When Sc2Hf3N4(10-10) (space group P-3m1) (slab thickness = 11.0 Å) is calculated with r2SCAN+SOC, the E_vac − E_F is 3.77 eV.
When a (110) film of PtAg3Zn4 (about 8 Å thick) is calculated with GAM, the near-Fermi-level density of states (DOS, window half-width ≈ 0.2 eV) is 0.354 states/eV per atom.
When Mg4LaIr2(0 0 1) (space group P42/mnm) (slab thickness = 10.0 Å) is calculated with HSE06, the E_vac − E_F is 3.55 eV.
When Cu2ZrSTe2 (space group C2/m) is calculated with MACE-MPA-0 (machine-learned potential) (remark: without LO-TO splitting), the highest Γ-point phonon frequency is 253 cm^-1.